Simulation summary

Within r2SCAN, an O atom (bonded to 1 In and 2 Ga; to 1 In, 2 Ga and 1 Zn without the defect; 3.44 Å from the defect) at interstitial H (charge -1; as H on metal; nearest metals Ga at 1.7 Å, Zn at 1.8 Å, Ga at 2.5 Å, In at 2.9 Å and In at 3.2 Å) in amorphous InGaZnO4 (cooled at 3 K/ps) (remark: such values missed their lab check; a learned potential made the glass; usually not the lowest form at this charge) is found to have a ¹⁷O C_Q of 4.50 MHz and a quadrupolar asymmetry of 0.23.